Simulation summary

Task: estimate the DFT-PBEsol result for ordered Cd0.6Zn0.4S (space group R3m, No. 160).
Answer: lattice parameter a 3.971 Å and c-axis lattice parameter 49.27 Å